First-principles data

| Crystal | System | Functional | Remark | Result |
|---|---|---|---|---|
| PSG with a cation fraction P/(P + Si) of 1/9 (model Si₃₂P₄O₇₄) | reaction P-O + HF → P-F + H-O of one molecule with one P-O bond, at one 1.58 Å bond picked for a low transition state, with the attacked P bonded to 4 O, and the leaving O to 1 P and 1 Si at an angle of 137° to the bond, with the molecule beside it, before it reacts | r²SCAN+rVV10 | the glass is a bond-switching model | Bader charge of the attacked P 3.79 e; Bader charge of the leaving O -1.59 e; Bader charge of the molecule's F -0.81 e; Bader charge of the transferred H 0.76 e |
| borophosphosilicate glass with a 3:2:14 molar ratio of boron to phosphorus to silicon (model composition Si₂₈B₆P₄O₇₅) | reaction P-O + H2O → P-OH + H-O of one molecule with one P-O bond, at one 1.56 Å bond picked as typical, with the attacked P bonded to 4 O, and the leaving O to 1 P and 1 Si at an angle of 147° to the bond, before the molecule comes | r²SCAN+rVV10 | the glass is a bond-switching model | Bader charge of the attacked P 3.77 e; Bader charge of the leaving O -1.61 e |